First-principles data

crystal; system; functional; remark; result
α-cristobalite SiO2(101) with 4.9 single silanols per nm²; etch step (*O)SiF(CH3)2 + H2O(g) → *OH + SiF(CH3)2(OH)(g) (H2O breaking the last Si-O back bond), 1.63 nm² cell; transition-state theory on rev-vdW-DF2//r2SCAN+rVV10; r2SCAN+rVV10 missed its lab check on barriers; "log10 of the forward rate per vacant site (s⁻¹) from the gas at a reactant partial pressure of 1 Torr and 25 °C -12.5; log10 of the forward rate per vacant site (s⁻¹) from the gas at a reactant partial pressure of 1 Torr and 250 °C -6.4; log10 of the forward rate per vacant site (s⁻¹) from the gas at a reactant partial pressure of 1 Torr and 600 °C -3.1; log base 10 of the per-second reaction rate constant of the adsorbed species at 25 °C -11.6; log base 10 of the per-second reaction rate constant of the adsorbed species at 250 °C -1.5; log base 10 of the per-second reaction rate constant of the adsorbed species at 600 °C 3.9"
Si(111):H (1 H per top Si); etch step (*Si)3Si(CH3) + HF(g) → (*Si)2SiF(CH3) + *SiH (HF breaking the Si-Si back bond), supercell cross-section 1.15 nm²; transition-state theory on RPBE//r2SCAN+rVV10; "r2SCAN+rVV10 missed its lab check on barriers; a lower path may exist"; "log10 of the forward rate per vacant site (s⁻¹) from the gas at a reactant partial pressure of 1 Torr and 25 °C -32.5; log10 of the forward rate per vacant site (s⁻¹) from the gas at a reactant partial pressure of 1 Torr and 250 °C -17.3; log10 of the forward rate per vacant site (s⁻¹) from the gas at a reactant partial pressure of 1 Torr and 600 °C -9.1"
H/Ge(001)-(2×1); "reaction Si2H6(g) + H* → Si2H5* + H2(g) (exchange with a surface group; the molecule's Si atom gives one of its own H atoms to the leaving group, and takes the surface's) at a surface Ge atom, periodic surface cell, 2.56 nm²"; transition-state theory on RPBE//r2SCAN+rVV10; not checked against measurements; "log10 of the rate in s⁻¹ per unoccupied site for gas-phase reactant at 1 Torr crossing the barrier at 300 °C -16.8; log10 of the rate in s⁻¹ per unoccupied site for gas-phase reactant at 1 Torr crossing the barrier at 400 °C -13.7; log10 of the rate in s⁻¹ per unoccupied site for gas-phase reactant at 1 Torr crossing the barrier at 500 °C -11.5"
hydroxylated α-Al2O3(0001), with 5.1 terminal OH and 5.1 bridging OH per nm²; reaction O-H* + ZrCl4 → O-ZrCl3* + HCl (first ligand exchange), 1.37 nm² cell; transition-state theory on RPBE//r2SCAN+rVV10; r2SCAN+rVV10 missed its lab check on barriers; log10 of the gas-surface reaction rate per available site (s⁻¹) at a reactant partial pressure of 1 Torr and 400 °C -12.8
otherwise H-passivated C(110) diamond surface; reaction H(g) + SiH2Cl* → SiH2* + HCl(g) (abstraction by a radical) at a surface C atom, H on an adjacent C, 1.07 nm² surface cell; transition-state theory on HSE06-D3(BJ)//r2SCAN+rVV10; r2SCAN+rVV10 missed its lab check on barriers; "log10 of the rate in s⁻¹ per unoccupied site for gas-phase reactant at 1 Torr crossing the barrier at 700 °C 3.2; log10 of the rate in s⁻¹ per unoccupied site for gas-phase reactant at 1 Torr crossing the barrier at 900 °C 3.6; log10 of the rate in s⁻¹ per unoccupied site for gas-phase reactant at 1 Torr crossing the barrier at 1100 °C 3.9"
bare c(4×4)β-reconstructed GaAs(001) surface; reaction H2Se(g) → SeH* + H* (dissociative adsorption) at the two atoms of one dimer (bare As and bare As), at the center dimer of a dimer block, 1.28 nm² supercell; transition-state theory on HSE06-D3(BJ)//r2SCAN+rVV10; r2SCAN+rVV10 missed its lab check on barriers; "log10 of the rate in s⁻¹ per unoccupied site for gas-phase reactant at 1 Torr crossing the barrier at 400 °C -3.6; log10 of the rate in s⁻¹ per unoccupied site for gas-phase reactant at 1 Torr crossing the barrier at 550 °C -2.4; log10 of the rate in s⁻¹ per unoccupied site for gas-phase reactant at 1 Torr crossing the barrier at 700 °C -1.5; log10[k(400 °C)/s⁻¹], starting from the adsorbed state 3.5; log10[k(550 °C)/s⁻¹], starting from the adsorbed state 5.0; log10[k(700 °C)/s⁻¹], starting from the adsorbed state 6.0"
Si0.75Ge0.25(001)-(2×1) with H background coverage around the reaction site; reaction Ge2H6(g) → GeH3* + GeH3* (dissociative adsorption) at the two atoms of one dimer (bare Si and bare Si), periodic surface cell, 2.41 nm²; transition-state theory on rev-vdW-DF2//r2SCAN+rVV10; "r2SCAN+rVV10 missed its lab check on barriers; a lower path may exist; a structure isn't fully relaxed; one random arrangement of the alloy"; "log10 of the rate in s⁻¹ per unoccupied site for gas-phase reactant at 1 Torr crossing the barrier at 400 °C -0.3; log10 of the rate in s⁻¹ per unoccupied site for gas-phase reactant at 1 Torr crossing the barrier at 600 °C 0.4; log10 of the rate in s⁻¹ per unoccupied site for gas-phase reactant at 1 Torr crossing the barrier at 800 °C 0.9; log10 of the rate in s⁻¹ per unoccupied site for gas-phase reactant at 1 Torr crossing the barrier at 1000 °C 1.2; log10[k(400 °C)/s⁻¹], starting from the adsorbed state 7.3; log10[k(600 °C)/s⁻¹], starting from the adsorbed state 8.7"
H/GaN(000-1); reaction GaCl(g) + H* → GaHCl* (insertion in a surface bond) at a surface N atom, three out of four top-layer atoms carry H, 1.05 nm² simulation cell; transition-state theory on rev-vdW-DF2//r2SCAN+rVV10; not checked against measurements; "log10 of the rate in s⁻¹ per unoccupied site for gas-phase reactant at 1 Torr crossing the barrier at 700 °C 0.3; log10 of the rate in s⁻¹ per unoccupied site for gas-phase reactant at 1 Torr crossing the barrier at 900 °C 0.8; log10 of the rate in s⁻¹ per unoccupied site for gas-phase reactant at 1 Torr crossing the barrier at 1100 °C 1.1; log10[k(700 °C)/s⁻¹], starting from the adsorbed state 4.3; log10[k(900 °C)/s⁻¹], starting from the adsorbed state 5.8; log10[k(1100 °C)/s⁻¹], starting from the adsorbed state 6.8"
hydroxylated rutile SnO2(110), with 4.7 terminal OH and 4.7 bridging OH per nm²; "reaction O-InMe(dmp)* + H2O → O-In(OH)(dmp)* + CH4 (co-reactant's ligand exchange; following O-H* + InMe2(dmp) → O-InMe(dmp)* + CH4; the grafted In is bonded to two OH of the surface; dmp = 3-dimethylaminopropyl), 1.29 nm² cell"; transition-state theory on rev-vdW-DF2//r2SCAN+rVV10; "r2SCAN+rVV10 missed its lab check on barriers; a higher saddle may lie on the way; a lower path may exist; sensitive to the slab's thickness"; "log10 of the rate in s⁻¹ per unoccupied site for gas-phase reactant at 1 Torr crossing the barrier at 100 °C -8.8; log10 of the rate in s⁻¹ per unoccupied site for gas-phase reactant at 1 Torr crossing the barrier at 200 °C -6.5; log10 of the rate in s⁻¹ per unoccupied site for gas-phase reactant at 1 Torr crossing the barrier at 300 °C -5.0; log10 of the rate in s⁻¹ per unoccupied site for gas-phase reactant at 1 Torr crossing the barrier at 400 °C -3.9; log10[k(100 °C)/s⁻¹], starting from the adsorbed state -6.4; log10[k(200 °C)/s⁻¹], starting from the adsorbed state -2.4"
unpassivated WC(0001) terminated by W; etch step CF4(g) → CF3 (on 3 W) + F (on 1 W) (CF4 breaking its C-F bond), 0.88 nm^2 surface supercell; transition-state theory on rev-vdW-DF2//r2SCAN+rVV10; not checked against measurements; "base-10 logarithm of the forward rate per unoccupied site in s⁻¹, from the gas at 1 Torr, 25 °C -14.8; base-10 logarithm of the forward rate per unoccupied site in s⁻¹, from the gas at 1 Torr, 250 °C -6.8; base-10 logarithm of the forward rate per unoccupied site in s⁻¹, from the gas at 1 Torr, 600 °C -2.2; log10 of the kinetic constant in s⁻¹ for the adsorbed molecule passing over the barrier at 25 °C -6.7"
clean (001)-oriented slab of monoclinic WO3; etch step Cl2(g) → Cl (on 1 O) + Cl (on 1 W) (Cl2 breaking its Cl-Cl bond), 1.08 nm^2 surface supercell; transition-state theory on r2SCAN+rVV10; not checked against measurements; "base-10 logarithm of the forward rate per unoccupied site in s⁻¹, from the gas at 1 Torr, 25 °C -13.0; base-10 logarithm of the forward rate per unoccupied site in s⁻¹, from the gas at 1 Torr, 250 °C -6.8; base-10 logarithm of the forward rate per unoccupied site in s⁻¹, from the gas at 1 Torr, 600 °C -3.3; log10 of the kinetic constant in s⁻¹ for the adsorbed molecule passing over the barrier at 25 °C -11.1; log10 of the kinetic constant in s⁻¹ for the adsorbed molecule passing over the barrier at 250 °C -1.4; log10 of the kinetic constant in s⁻¹ for the adsorbed molecule passing over the barrier at 600 °C 3.7"
GaSb (110) surface, otherwise clean; "reaction H2(g) + Cl* → H* + HCl(g) (exchange with a surface group; the molecule's H atom bonds to the surface group's Cl atom, and the rest of the molecule stays on the surface) at a surface Ga atom, H on an adjacent Sb, 1.58 nm² surface cell"; transition-state theory on RPBE//r2SCAN+rVV10; not checked against measurements; "log10 of the rate in s⁻¹ per unoccupied site for gas-phase reactant at 1 Torr crossing the barrier at 400 °C -4.7; log10 of the rate in s⁻¹ per unoccupied site for gas-phase reactant at 1 Torr crossing the barrier at 550 °C -3.2; log10 of the rate in s⁻¹ per unoccupied site for gas-phase reactant at 1 Torr crossing the barrier at 700 °C -2.2"
β-Si3N4(0001) with 6.0 F and 6.0 NH per nm²; etch step (*N)2(*NH)SiF + H2O(g) → (*N)(*NH)SiF(OH) + *NH (H2O breaking the Si-N back bond (to *N)), 1.50 nm² cell; transition-state theory on HSE06-D3(BJ)//r2SCAN+rVV10; r2SCAN+rVV10 missed its lab check on barriers; "log10 of the forward rate per vacant site (s⁻¹) from the gas at a reactant partial pressure of 1 Torr and 25 °C -22.6; log10 of the forward rate per vacant site (s⁻¹) from the gas at a reactant partial pressure of 1 Torr and 250 °C -12.3; log10 of the forward rate per vacant site (s⁻¹) from the gas at a reactant partial pressure of 1 Torr and 600 °C -6.7; log base 10 of the per-second reaction rate constant of the adsorbed species at 25 °C -19.0; log base 10 of the per-second reaction rate constant of the adsorbed species at 250 °C -6.4; log base 10 of the per-second reaction rate constant of the adsorbed species at 600 °C 0.3"
hydroxylated β-Ga2O3(010), with 5.8 terminal OH and 5.8 bridging OH per nm²; "reaction O-Sn(tBu)(NMe2)2* + H2O → O-Sn(tBu)(NMe2)(OH)* + HNMe2 (co-reactant's ligand exchange; following O-H* + Sn(tBu)(NMe2)3 → O-Sn(tBu)(NMe2)2* + HNMe2; the grafted Sn is bonded to one O and one OH of the surface), 1.37 nm² cell"; transition-state theory on HSE06-D3(BJ)//r2SCAN+rVV10; "r2SCAN+rVV10 missed its lab check on barriers; a higher saddle may lie on the way; a lower path may exist; the barrier may be largely the molecule's release from another site"; "log10 of the rate in s⁻¹ per unoccupied site for gas-phase reactant at 1 Torr crossing the barrier at 100 °C -0.3; log10 of the rate in s⁻¹ per unoccupied site for gas-phase reactant at 1 Torr crossing the barrier at 200 °C 0.2; log10 of the rate in s⁻¹ per unoccupied site for gas-phase reactant at 1 Torr crossing the barrier at 300 °C 0.6; log10 of the rate in s⁻¹ per unoccupied site for gas-phase reactant at 1 Torr crossing the barrier at 400 °C 0.9; log10[k(100 °C)/s⁻¹], starting from the adsorbed state 2.0; log10[k(200 °C)/s⁻¹], starting from the adsorbed state 4.4"
TiN(111), with a full layer of NH in the places of the next N; reaction N-H* + TiF4 → N-TiF3* + HF (first ligand exchange), periodic surface cell, 0.93 nm²; transition-state theory on RPBE//r2SCAN+rVV10; "r2SCAN+rVV10 missed its lab check on barriers; a higher saddle may lie on the way; the saddle covers only a later part of the step"; "log10 of the rate in s⁻¹ per unoccupied site for gas-phase reactant at 1 Torr crossing the barrier at 300 °C -4.6; log10 of the rate in s⁻¹ per unoccupied site for gas-phase reactant at 1 Torr crossing the barrier at 400 °C -3.7"
(010) surface of YF3; ligand transfer F* + TiCl4 → Cl* + TiFCl3, which hands Cl to a top Y atom (originally bonded to 8 F), 1.66 nm^2 surface supercell; transition-state theory on RPBE//r2SCAN+rVV10; "r2SCAN+rVV10 missed its lab check on barriers; a higher saddle may lie on the way; a lower path may exist; the saddle may be that of another motion; this method's largest rise lies between other states"; "base-10 logarithm of the forward rate per unoccupied site in s⁻¹, from the gas at 1 Torr, 150 °C -8.3; base-10 logarithm of the forward rate per unoccupied site in s⁻¹, from the gas at 1 Torr, 250 °C -6.6; base-10 logarithm of the forward rate per unoccupied site in s⁻¹, from the gas at 1 Torr, 350 °C -5.4"
(2×1)-reconstructed Si0.5Ge0.5(100) surface with each dimer atom terminated by one hydrogen atom; etch step (*Ge)(*Si)(*SiH)GeH + HF(g) → (*Ge)(*Si)GeHF + *SiH2 (HF breaking the Ge-Si dimer bond), reactive Ge (initial bond lengths to H, Si, Si, Ge of 1.54, 2.40, 2.46, 2.44 Å), scission of the 2.46 Å bond, 1.22 nm² supercell; transition-state theory on HSE06-D3(BJ)//r2SCAN+rVV10; "r2SCAN+rVV10 missed its lab check on barriers; one random arrangement of the alloy"; "log10 of the forward rate per vacant site (s⁻¹) from the gas at a reactant partial pressure of 1 Torr and 25 °C -19.9; log10 of the forward rate per vacant site (s⁻¹) from the gas at a reactant partial pressure of 1 Torr and 250 °C -9.8; log10 of the forward rate per vacant site (s⁻¹) from the gas at a reactant partial pressure of 1 Torr and 600 °C -4.4; log base 10 of the per-second reaction rate constant of the adsorbed species at 25 °C -13.6; log base 10 of the per-second reaction rate constant of the adsorbed species at 250 °C -2.5"
hydroxylated (0001) surface of hexagonal La2O3 with 10.0 OH groups per nm²; "reaction O-La(iPrCp)2* + H2O → O-La(iPrCp)(OH)* + iPrCpH (co-reactant's ligand exchange; following O-H* + La(iPrCp)3 → O-La(iPrCp)2* + iPrCpH; the grafted La is bonded to one O and two OH of the surface), periodic surface cell, 1.20 nm²"; transition-state theory on RPBE//r2SCAN+rVV10; "r2SCAN+rVV10 missed its lab check on barriers; the barrier may be largely the molecule's release from another site"; "log10 of the rate in s⁻¹ per unoccupied site for gas-phase reactant at 1 Torr crossing the barrier at 100 °C -2.5; log10 of the rate in s⁻¹ per unoccupied site for gas-phase reactant at 1 Torr crossing the barrier at 200 °C -1.4; log10 of the rate in s⁻¹ per unoccupied site for gas-phase reactant at 1 Torr crossing the barrier at 300 °C -0.8; log10 of the rate in s⁻¹ per unoccupied site for gas-phase reactant at 1 Torr crossing the barrier at 400 °C -0.3"
ScF3(100) at its fivefold site; ligand transfer F* + SiCl3(CH3) → Cl* + SiFCl2(CH3), which hands Cl to a top Sc atom (originally bonded to 5 F), 1.62 nm^2 surface supercell; transition-state theory on rev-vdW-DF2//r2SCAN+rVV10; "r2SCAN+rVV10 missed its lab check on barriers; the barrier may be largely the molecule's release from another site"; "base-10 logarithm of the forward rate per unoccupied site in s⁻¹, from the gas at 1 Torr, 150 °C 2.8; base-10 logarithm of the forward rate per unoccupied site in s⁻¹, from the gas at 1 Torr, 250 °C 2.3; base-10 logarithm of the forward rate per unoccupied site in s⁻¹, from the gas at 1 Torr, 350 °C 2.0; log10 of the kinetic constant in s⁻¹ for the adsorbed molecule passing over the barrier at 150 °C 7.9; log10 of the kinetic constant in s⁻¹ for the adsorbed molecule passing over the barrier at 250 °C 8.7; log10 of the kinetic constant in s⁻¹ for the adsorbed molecule passing over the barrier at 350 °C 9.2"
clean InN (11-20) facet; "reaction NH3(g) → NH2* + H* (dissociative adsorption; NH2 goes to the In atom and H to the N atom) at two bonded surface atoms (bare In and bare N), periodic surface cell, 1.40 nm²"; transition-state theory on ωB97M-V//r2SCAN+rVV10; r2SCAN+rVV10 missed its lab check on barriers; "log10 of the rate in s⁻¹ per unoccupied site for gas-phase reactant at 1 Torr crossing the barrier at 550 °C 4.3; log10 of the rate in s⁻¹ per unoccupied site for gas-phase reactant at 1 Torr crossing the barrier at 700 °C 4.1; log10[k(400 °C)/s⁻¹], starting from the adsorbed state 4.6; log10[k(550 °C)/s⁻¹], starting from the adsorbed state 6.2; log10[k(700 °C)/s⁻¹], starting from the adsorbed state 7.3"
amorphous HfO2 film surface carrying 6.7 fluorine atoms per nm²; ligand transfer F* + B(CH3)3 → CH3* + BF(CH3)2, which hands CH3 to a top Hf atom (originally bonded to 5 F and 1 O), 1.19 nm^2 surface supercell; transition-state theory on RPBE//r2SCAN+rVV10; "r2SCAN+rVV10 missed its lab check on barriers; a lower path may exist; one patch of a glass that a learned potential made; the surface is metastable, as it has a lower form"; "base-10 logarithm of the forward rate per unoccupied site in s⁻¹, from the gas at 1 Torr, 150 °C -14.7; base-10 logarithm of the forward rate per unoccupied site in s⁻¹, from the gas at 1 Torr, 250 °C -11.9; base-10 logarithm of the forward rate per unoccupied site in s⁻¹, from the gas at 1 Torr, 350 °C -10.0"
amorphous Si2N2O surface with 1.7 NH2/nm², 3.4 OH/nm² and 3.4 NH/nm²; "etch step (*O)2Si(OH)2 + H2O(g) → (*O)Si(OH)3 + *OH (H2O breaking the Si-O back bond; once the site has reacted with 1 H2O), surface Si with pre-reaction bonds to O of 1.60, 1.63, 1.63 and 1.63 Å, of which the 1.60 Å one breaks, lateral cell area 1.18 nm²"; transition-state theory on r2SCAN+rVV10; "this method missed its lab check on barriers; its edge-sharing tetrahedra may be unusually reactive; one patch of a glass that a learned potential made; one site of one small amorphous model; the surface is metastable, as it has a lower form"; "log10 of the forward rate per vacant site (s⁻¹) from the gas at a reactant partial pressure of 1 Torr and 250 °C -5.6; log10 of the forward rate per vacant site (s⁻¹) from the gas at a reactant partial pressure of 1 Torr and 600 °C -2.7; log base 10 of the per-second reaction rate constant of the adsorbed species at 25 °C -12.1; log base 10 of the per-second reaction rate constant of the adsorbed species at 250 °C -1.7; log base 10 of the per-second reaction rate constant of the adsorbed species at 600 °C 3.8"
hydrogen-passivated (2×1) reconstruction of the germanium (001) surface, outside the reaction site; "reaction SiH3Cl(g) → SiH3* + Cl* (dissociative adsorption; SiH3 goes to the Ge atom and Cl to the Sn atom) at the two atoms of one dimer (bare Ge and bare Sn), periodic surface cell, 2.56 nm²"; transition-state theory on r2SCAN+rVV10; "this method missed its lab check on barriers; a lower path may exist"; "log10 of the rate in s⁻¹ per unoccupied site for gas-phase reactant at 1 Torr crossing the barrier at 300 °C 0.0; log10 of the rate in s⁻¹ per unoccupied site for gas-phase reactant at 1 Torr crossing the barrier at 400 °C 0.4; log10 of the rate in s⁻¹ per unoccupied site for gas-phase reactant at 1 Torr crossing the barrier at 500 °C 0.6; log10[k(300 °C)/s⁻¹], starting from the adsorbed state 7.0; log10[k(400 °C)/s⁻¹], starting from the adsorbed state 7.8; log10[k(500 °C)/s⁻¹], starting from the adsorbed state 8.4"
(10-14) surface of MgCl2; ligand transfer Cl* + CF3COOH → CF3COO* + HCl, which hands CF3COO to a top Mg atom (originally bonded to 5 Cl), 1.56 nm^2 surface supercell; transition-state theory on rev-vdW-DF2//r2SCAN+rVV10; "r2SCAN+rVV10 missed its lab check on barriers; a lower path may exist; the products lie above the transition state"; "base-10 logarithm of the forward rate per unoccupied site in s⁻¹, from the gas at 1 Torr, 150 °C 3.8; base-10 logarithm of the forward rate per unoccupied site in s⁻¹, from the gas at 1 Torr, 250 °C 3.0; base-10 logarithm of the forward rate per unoccupied site in s⁻¹, from the gas at 1 Torr, 350 °C 2.5; log10 of the kinetic constant in s⁻¹ for the adsorbed molecule passing over the barrier at 150 °C 6.3; log10 of the kinetic constant in s⁻¹ for the adsorbed molecule passing over the barrier at 250 °C 7.5; log10 of the kinetic constant in s⁻¹ for the adsorbed molecule passing over the barrier at 350 °C 8.3"
fluorinated anatase TiO2(101), with 5.2 terminal F and 5.2 bridging F per nm²; etch step *TiF2 + HCl(g) → *TiF2-Cl + H (on 1 O) (HCl splitting its H-Cl bond), 1.16 nm² cell; transition-state theory on r2SCAN+rVV10; not checked against measurements; "log10 of the forward rate per vacant site (s⁻¹) from the gas at a reactant partial pressure of 1 Torr and 25 °C -16.9; log10 of the forward rate per vacant site (s⁻¹) from the gas at a reactant partial pressure of 1 Torr and 250 °C -8.7; log10 of the forward rate per vacant site (s⁻¹) from the gas at a reactant partial pressure of 1 Torr and 600 °C -4.2; log base 10 of the per-second reaction rate constant of the adsorbed species at 25 °C -11.2; log base 10 of the per-second reaction rate constant of the adsorbed species at 250 °C -1.9"
bare (001) face of tetragonal-phase SrTiO3, terminated by a TiO2 plane; etch step PF3(g) → F (on 1 Ti) + PF2 (on 1 O and 1 Ti) (PF3 breaking its P-F bond), 1.21 nm^2 surface supercell; transition-state theory on rev-vdW-DF2//r2SCAN+rVV10; not checked against measurements; "base-10 logarithm of the forward rate per unoccupied site in s⁻¹, from the gas at 1 Torr, 250 °C 4.4; base-10 logarithm of the forward rate per unoccupied site in s⁻¹, from the gas at 1 Torr, 600 °C 3.1"
adsorbate-free NiO(100); etch step CF3I(g) → CF3 (near the surface, with no covalent bond to it) + I (on 2 Ni) (CF3I breaking its C-I bond), 1.38 nm^2 surface supercell; transition-state theory on RPBE//r2SCAN+rVV10; "not checked against measurements; a structure isn't fully relaxed; no Hubbard U"; "base-10 logarithm of the forward rate per unoccupied site in s⁻¹, from the gas at 1 Torr, 25 °C -18.5; base-10 logarithm of the forward rate per unoccupied site in s⁻¹, from the gas at 1 Torr, 250 °C -9.7; base-10 logarithm of the forward rate per unoccupied site in s⁻¹, from the gas at 1 Torr, 600 °C -4.8"
CoCl2(10-14); ligand transfer Cl* + CF3COOH → CF3COO* + HCl, which hands CF3COO to a top Co atom (originally bonded to 5 Cl), 1.49 nm² cell; transition-state theory on HSE06-D3(BJ)//r2SCAN+rVV10; "r2SCAN+rVV10 missed its lab check on barriers; a lower path may exist; the products lie above the transition state"; "base-10 logarithm of the forward rate per unoccupied site in s⁻¹, from the gas at 1 Torr, 150 °C -2.0; base-10 logarithm of the forward rate per unoccupied site in s⁻¹, from the gas at 1 Torr, 250 °C -1.6; base-10 logarithm of the forward rate per unoccupied site in s⁻¹, from the gas at 1 Torr, 350 °C -1.4; log10 of the kinetic constant in s⁻¹ for the adsorbed molecule passing over the barrier at 150 °C 2.2; log10 of the kinetic constant in s⁻¹ for the adsorbed molecule passing over the barrier at 250 °C 4.1; log10 of the kinetic constant in s⁻¹ for the adsorbed molecule passing over the barrier at 350 °C 5.5"
LiF(100); ligand transfer F* + CH3COCl → Cl* + CH3COF, which hands Cl to a top Li atom (originally bonded to 5 F), 1.18 nm² cell; transition-state theory on rev-vdW-DF2//r2SCAN+rVV10; "r2SCAN+rVV10 missed its lab check on barriers; a lower path may exist; the saddle may be that of another motion"; "base-10 logarithm of the forward rate per unoccupied site in s⁻¹, from the gas at 1 Torr, 150 °C -11.3; base-10 logarithm of the forward rate per unoccupied site in s⁻¹, from the gas at 1 Torr, 250 °C -8.9; base-10 logarithm of the forward rate per unoccupied site in s⁻¹, from the gas at 1 Torr, 350 °C -7.3; log10 of the kinetic constant in s⁻¹ for the adsorbed molecule passing over the barrier at 150 °C -2.8; log10 of the kinetic constant in s⁻¹ for the adsorbed molecule passing over the barrier at 250 °C 0.0; log10 of the kinetic constant in s⁻¹ for the adsorbed molecule passing over the barrier at 350 °C 2.0"